{"formula": "corundum-type indium oxide(01-12) slab", "sg": "R-3c", "case": "O-terminated, with In beneath, from the bulk band edges", "xc": "DFT-HSE06", "E_vac − E_CBM [eV]": 4.4, "experimental value": "In2O3 (Ia-3): electron affinity = 4.5 eV"}
{"formula": "Cu2Mg3Sr2(010) slab", "sg": "C2/m", "case": "Cu2Mg3Sr2-terminated, with Cu2Mg3Sr2 beneath", "xc": "DFT-r2SCAN", "surface energy γ [J m⁻²]": 0.7}
{"formula": "MgVO3", "sg": "Cmcm", "case": "(010) surface, ending in O over MgV", "xc": "DFT-r2SCAN", "height of occupied surface states above the valence-band maximum (VBM) [eV]": 0.34, "average surface stress (fxx + fyy)/2 (positive in tension) [N/m]": -1.1}
{"formula": "Sn2Be2As3P", "sg": "C2", "case": "C dopant on an As site (C(As)), 4c (0.25, 0.74, 0.7)", "xc": "DD-RSH-CAM", "ε(0/−1) − Ev [eV]": 0.03, "Ec − ε(0/−1) [eV]": 1.35}